Simulation summary

## single-layer antimonene/Ru(11$\bar{2}$0)
r2SCAN+rVV10 with HSE06 band edges results
remark: the sheet didn't stay whole; this method failed a lab check: a barrier's change between two contacts, against spectra
n-SBH: 1.002 eV
p-SBH: 0.467 eV

## P4/mmm Sr2Nb5O9(001) on Pn-3m Cu2O(110)
r2SCAN+rVV10 with HSE06 band edges results
remark: this method failed a lab check: a barrier's change between two metals on one substrate
n-SBH: 0.31 eV
p-SBH: 1.64 eV